First-principles data

La₂(SO₄)₃ (C2/c, No. 15)
functional: r²SCAN
mh at 22° to the (001) plane normal: 7.2 mₑ
effective mass of holes in a direction inclined at 6° to [101̄]: 10 mₑ

Na7US6 (R3)
functional: HSE
calculated direct band gap: 2.71 eV

Ca₂Y₄Sb₃N₂ (I4/mmm, No. 139)
functional: r2SCAN+rVV10
L* value: 62
CIE a*: 2
yellowness (b*): -3
chroma C*: 3

PdCuSb₂ (P3̄m1, No. 164)
functional: r²SCAN
palladium 4d occupation number per atom: 9.3
centroid of the occupied Pd 4d PDOS (EF = 0): -3.75 eV
copper 3d occupation number per atom: 9.7
centroid of the occupied Cu 3d PDOS (EF = 0): -3.27 eV
antimony 5s occupation number per atom: 1.8
centroid of the occupied Sb 5s PDOS (EF = 0): -9.41 eV

Ti4CuZn (P4/mmm)
functional: r²SCAN
single-crystal elastic constant C11: 205 GPa
single-crystal elastic constant C12: 62.0 GPa
single-crystal elastic constant C13: 117 GPa
single-crystal elastic constant C33: 154 GPa
single-crystal elastic constant C44: 112 GPa
single-crystal elastic constant C66: 49.0 GPa

Fe5RuAl6 (P2/m)
functional: r²SCAN
B0: 144 GPa

Sr2Au2Bi (P4/mbm)
functional: r2SCAN+rVV10
gold 5d occupation number per atom: 9.8
centroid of the occupied Au 5d PDOS (EF = 0): -4.54 eV
bismuth 6s occupation number per atom: 1.9
centroid of the occupied Bi 6s PDOS (EF = 0): -10.82 eV
bismuth 6p occupation number per atom: 4.1
centroid of the occupied Bi 6p PDOS (EF = 0): -2.13 eV

CsPu₃F₉ (P6̄m2, No. 187)
functional: r2SCAN+U
total magnetic moment per atom: 0.0 Bohr magnetons per atom

MoFeNi₂ (I4/mmm, No. 139)
functional: r²SCAN
mean Bader atomic volume of molybdenum: 13.6 Å3
mean Bader atomic volume of iron: 10.8 Å3
mean Bader atomic volume of nickel: 11.7 Å3

NpTaO₄ (P2/c, No. 13)
functional: r²SCAN
effective mass mn* for electrons 10° away from the c axis: 1.4 mₑ
electron mass in a direction 10° away from the perpendicular to the b–c plane: 3.2 mₑ
electron effective mass along b: 12 mₑ

Pt₂ZnGa₃ (Pmc2₁, No. 26)
functional: r²SCAN
B0: 138 GPa

SrMg₃Rh₂ (P6/mmm, No. 191)
functional: r²SCAN
plasma energy: 3.76 eV
Fermi-surface rms average of vF: 5.33 ×10⁵ m/s
λ × ρ0: 19.7 ×10⁻¹⁶ Ω m²
minimum plasma energy ħω_p: 2.80 eV
maximum Drude plasma frequency: 5.18 eV
product of resistivity and electron mean free path along the most favourable axis: 11.6 ×10⁻¹⁶ Ω m²

CsLiPtCl6 (P312)
functional: r²SCAN
r2SCAN band gap without spin-orbit coupling: 2.45 eV

BaCo₄Ge₆ (I4̄2m, No. 121)
functional: r²SCAN
volume dependence of the magnetic moment, ∂ln m/∂ln V: 11.7
bulk modulus −V(∂P/∂V): 118 GPa

CrV₁₆O₄₁ (Pmm2, No. 25)
functional: r2SCAN+U+rVV10
VBM offset between the two spin channels: 1.98 eV
energy separation between the spin-up and spin-down conduction band minima: 0.05 eV

TaW5Mo2 (Pbam)
functional: r²SCAN
volume-specific absorption cross-section σ_abs/V of a small sphere in H₂O (400–700 nm): 11 μm²/μm³
volume-specific absorption cross-section σ_abs/V of a small sphere in H₂O (700–1350 nm): 4.4 μm²/μm³